Calculated properties

amorphous InGaZnO4 with 6.9 OH per nm², Cl atom (bonded to Si; accepting 2 H bonds from O) of intact adsorbed SiH2Cl2, coverage 0.86 per nm² by HSE06 ΔSCF on r2SCAN+rVV10 geometries (remark: not checked against measurements; one small patch, and a learned potential made the glass; the surface is metastable, as it has a lower form; at best metastable, as a reacted form is lower) -> ΔE<sub>B</sub>(Cl 2p3/2) relative to Si-bonded Cl in SiH<sub>2</sub>Cl<sub>2</sub> gas -2.95 eV
Sm-substituted m-phase HfO<sub>2</sub> (P21/c) with a Sm cation fraction of 6.25% and a compensating O-vacancy fraction of 1.56%, zero stress, one Hf<sub>30</sub>Sm<sub>2</sub>O<sub>63</sub> special quasirandom structure (SQS) by r2SCAN+rVV10 -> ECN of Sm 6.8, average length of bonds to Sm 2.310 Å, ECN of Hf 6.6, average length of bonds to Hf 2.124 Å, ECN of O 3.4, average length of bonds to O 2.131 Å
atomic H adsorbed on α-cristobalite SiO2(101) with 2.4 OSiMe3 and 2.4 OH per nm², coverage 0.61 per nm², reacted: CH4 (with CH3 from the surface, unbound) by HSE06-D3//r2SCAN+rVV10 (remark: not checked against measurements; one of several forms of this termination; other products may be lower) -> reactive chemisorption energy, gas-phase reference (negative = exothermic) -1.08 eV
an isolated pair of neutral Bi atoms, lowest electronic state found, the interaction energy over the bare nuclei's repulsion by scalar-relativistic r2SCAN (remark: not checked against measurements; lacks spin-orbit coupling, which matters here) -> interatomic screening function at 1.2 Å separation 0.00235, interatomic screening function at 1.3 Å separation 0.00167, interatomic screening function at 1.4 Å separation 0.00119, interatomic screening function at 1.5 Å separation 0.000842, interatomic screening function at 1.6 Å separation 0.000593, interatomic screening function at 1.8 Å separation 0.000276